Calculated properties

A neutral Se vacancy (site 5 of 6) in NbW3S2Se6 (space group P3m1) (36-atom cell) was studied in r²SCAN+D3(BJ), where its mean outward shift of the defect site's first shell of neighbours equals -0.051 Å and its largest shift of a host atom equals 0.052 Å.
Within PBEsol0, a 2D slab of BiSc3Se2TeS3 (remark: doubtful) is found to have an electron affinity of 4.54 eV.
Within PBE+D3(BJ), a 2D slab of CdI2-type HfS2 (3-layer slab) is found to have an ionization potential of 6.31 eV.
Within PBE, ordered In0.625Ga0.125Al0.25P (space group No. 38) is found to have a mean distance from In to its 4 nearest neighbours of 2.563 Å.